Calculated properties

La2ScAlO6 in P21/c, Lu replacing Sc (Lu(Sc)), substitution level 1/4; GGA-PBEsol; calculated maximum bandgap in the neighbourhood of the Fermi energy: 4.175 eV; calculated HOMO-LUMO gap: 4.175 eV
chalcopyrite ZnSiP2 in I-42d; GGA-PBEsol; ΔE_f: -0.32 eV/atom; vs experiment: formation enthalpy -123.9 kJ/mol
Ni4Cu3Al7 in Amm2, Ge substituting for Al (site 2 of 7), 14.3% Ge; r2SCAN meta-GGA; mean density of states in a window of roughly ±0.4 eV centred on E_F: 0.276 states/eV per atom
Cu5Ge in C2/m, (100) surface, 15.3 Å film; r2SCAN+SOC; electron work function: 4.17 eV
Nb2S in P4/nmm; r2SCAN+D3(BJ); cell length a: 3.329 angstrom; lattice parameter c: 9.141 angstrom; ρ: 7.142 g/cm³; average nearest-neighbour interatomic distance: 2.566 angstrom; mean nearest-neighbour (NN) distance of sulfur for a coordination number of 5: 2.549 angstrom
Ca2CoNiN2 in Pmmm, Os substituting for Co, 1 in 4; HSE06 hybrid DFT (remark: doubtful: the cell isn't fully relaxed); substitution energy: -3.99 eV
(0 0 1)-oriented MgScGa surface in Pnma, 16.6 Å thin film; BEEF-vdW; mean density of states in a window of roughly ±0.2 eV centred on E_F: 0.739 states/eV per atom
La2Pd4InGe3 in P-4m2, neutral Pd antisite on the Ge site (Pd(Ge)) (4-fold site), 30-atom host supercell; OFR2; mean density of states in a window of roughly ±0.4 eV centred on E_F: 0.631 states/eV per atom
La4Pt3Au in Pmm2; BEEF-vdW; mean density of states in a window of roughly ±0.4 eV centred on E_F: 0.805 states/eV per atom
(10-10)-oriented NiAs-type CoS surface in P63/mmc, 11.4 Å thin film; rev-vdW-DF2 (remark: doubtful: it includes the strain energy of another functional's geometry); specific surface energy: 0.83 J/m2
AgHg2BSe4 in I-4, (100) surface, 8.6 Å film; HSE12 (remark: doubtful: it includes the strain energy of another functional's geometry); specific surface energy: 0.28 J/m2
V3Cr3Mn2 in Pmmm, Sn replacing Cr (Sn(Cr)) (next to 2 Cr and 6 V), substitution level 1/12; r2SCAN meta-GGA; mean density of states in a window of roughly ±0.4 eV centred on E_F: 0.552 states/eV per atom
RuNi5 in Pmmn; PBEsol+DMFT; largest paramagnetic-state d-shell local moment at long times: 0.420 μB; largest instantaneous d-shell moment m_inst: 1.588 μB; quasiparticle mass renormalization: 1.781
Sn6GeO8 in P63mc, neutral Ge interstitial, 30-atom cell; r2SCANh; calculated maximum bandgap in the neighbourhood of the Fermi energy: 1.542 eV
(0 1 0)-oriented MnFe2Ni3 surface in Amm2, 5.2 Å thin film; DFT-LDA; electron work function: 4.56 eV
(0 0 1)-oriented HfO2 surface in C2/m, 8.1 Å thin film; GGA-PBEsol; conduction band minimum below the vacuum level: 3.85 eV; vs experiment: HfO2 (phase not stated): electron affinity 2.5 eV
(11-20)-oriented PdNiIn3 surface in P-3m1, 8.9 Å thin film; HSE12s; electron work function: 4.36 eV
Mg3N2 in Ia-3, Na replacing Mg (Na(Mg)), substitution level 1/24; GGA-PBEsol; net spin magnetic moment per cell: 1 μB; largest single-site spin moment (m_max): 0.190 μB
(1 0 0)-oriented W2Mo surface in I4/mmm, 11.0 Å thin film; GGA-PBEsol; electron work function: 4.17 eV
(1 1 0)-oriented CoNiCuAl surface in F-43m, 7.9 Å thin film; SCAN+rVV10 (remark: doubtful); electron work function: 4.88 eV
VHf2NbC4 in P-1, Cl replacing C (Cl(C)) (next to 3 Hf, 1 Nb and 2 V), substitution level 1/16; GGA-PBEsol; mean density of states in a window of roughly ±0.4 eV centred on E_F: 0.326 states/eV per atom
L12 Pt3Sn in Pm-3m, (111) surface, 9.3 Å film; r2SCAN meta-GGA; electron work function: 5.20 eV
(0 0 1)-oriented Au3Ag4Sn2 surface in C2/m, 16.7 Å thin film; GGA-PBEsol (remark: doubtful); mean density of states in a window of roughly ±0.2 eV centred on E_F: 0.308 states/eV per atom
(10-10)-oriented Cs3Rb2AuBi2 surface in R-3m, 9.1 Å thin film; r2SCAN meta-GGA; average nearest-neighbour interatomic distance: 3.313 angstrom; slab thickness d between the centres of the outermost atoms: 9.994 angstrom; shortest interatomic contact: 2.662 angstrom
HPbOI in Pnma, (010) surface, 8.3 Å film; HSE06 hybrid DFT; slab thickness d between the centres of the outermost atoms: 8.249 angstrom; shortest interatomic contact: 0.960 angstrom
B4AsP3 in P-43m; QSGW; onset energy of strong light absorption (abs. coeff. 10/μm): 4.258 eV; R at 589 nm: 25.11 %; optical constant n at 589 nm: 3.009; Im(ñ) at 589 nm: 0.004; optical constant n at 193 nm: 5.075; Im(ñ) at 193 nm: 1.926
Y6PtIn2 in P-62m, neutral In vacancy, 27-atom cell; HISS; mean density of states in a window of roughly ±0.4 eV centred on E_F: 0.987 states/eV per atom
V4InAlC2 in P-6m2; PET-OMAD-S (machine-learned potential); single-crystal elastic constant C44: 118.9 GPa; ν_H: 0.231; aggregate compressional wave velocity V_P: 6.967 km s⁻¹; transverse wave speed c_T in a polycrystalline solid: 4.121 km s⁻¹; Debye temperature from elastic constants: 588.4 K
Mg2ZnGa9 in P4/mmm, neutral H interstitial, 24-atom cell; HSE06 hybrid DFT; mean density of states in a window of roughly ±0.4 eV centred on E_F: 0.282 states/eV per atom
TiCo3 in C2/m, Ta replacing Ti (Ta(Ti)) (site 1 of 2), substitution level 1/9; r2SCAN meta-GGA (remark: doubtful); mean density of states in a window of roughly ±0.4 eV centred on E_F: 0.860 states/eV per atom; electron spin polarization in an energy window around E_F: -74.66 %; net spin magnetic moment per cell: 25.91 μB; largest single-site spin moment (m_max): 1.469 μB
HfTe4 in P4/mcc; GGA-PBEsol; mean density of states in a window of roughly ±0.2 eV centred on E_F: 0.275 states/eV per atom; isotropic shear modulus μ (Hill approximation): 24.48 GPa; Young's modulus (Voigt–Reuss–Hill average): 57.60 GPa; single-crystal elastic constant C11: 79.59 GPa; single-crystal elastic constant C12: 16.26 GPa; single-crystal elastic constant C13: 6.62 GPa
YCuS2 in Pnma, As replacing S (As(S)) (4-fold site), substitution level 1/16; MACE-MPA-0 (machine-learned potential); substitution energy: 2.10 eV